Calculated properties

r2SCAN+rVV10 predicts that melt-quenched amorphous Sb0.16Te0.05Se0.49S0.3 has an average coordination number of 2.185 and a formation energy of -0.011 eV per atom. r2SCAN+rVV10 gives amorphous In17Sb9S74 an average coordination number of 2.785. r2SCAN+rVV10 gives melt-quenched amorphous Sb0.17Se0.73S0.1 an average coordination number of 2.190 and a formation energy of -0.021 eV per atom. r2SCAN+rVV10 gives amorphous Sb12Se88 an average coordination number of 2.125 and a formation energy of 0.006 eV per atom. a learned potential gives amorphous Sb25Se75 (remark: the network and its density may be an artifact of the potential) an average coordination number of 2.347. r2SCAN+rVV10 predicts that melt-quenched amorphous As0.07Sb0.09Se0.84 has an average coordination number of 2.170 and a formation energy of 0.008 eV per atom. a learned potential gives melt-quenched amorphous Si0.09Sb0.12Se0.79 (remark: the network and its density may be an artifact of the potential) an average coordination number of 2.313. a learned potential predicts that melt-quenched amorphous Sb0.17Se0.83 (remark: the network and its density may be an artifact of the potential) has an average coordination number of 2.210. a learned potential gives melt-quenched amorphous Sb0.24Se0.76 (remark: the network and its density may be an artifact of the potential) an average coordination number of 2.326. a learned potential predicts that melt-quenched amorphous Sb0.24S0.76 (remark: the network and its density may be an artifact of the potential) has an average coordination number of 2.266. r2SCAN+rVV10 gives amorphous Sb19Se47S34 an average coordination number of 2.195 and a formation energy of -0.034 eV per atom. a learned potential predicts that amorphous Sb15S64.6Te20.4 (remark: the network and its density may be an artifact of the potential) has an average coordination number of 2.195. r2SCAN+rVV10 gives melt-quenched amorphous Sb0.23Te0.19Se0.58 an average coordination number of 2.365. a learned potential predicts that melt-quenched amorphous Sb0.16Se0.176S0.664 (remark: the network and its density may be an artifact of the potential) has an average coordination number of 2.171. r2SCAN+rVV10 predicts that melt-quenched amorphous As0.21Sb0.16Te0.13Se0.5 has an average coordination number of 2.405. a learned potential predicts that melt-quenched amorphous Si0.16Sb0.08Se0.76 (remark: the network and its density may be an artifact of the potential) has an average coordination number of 2.407.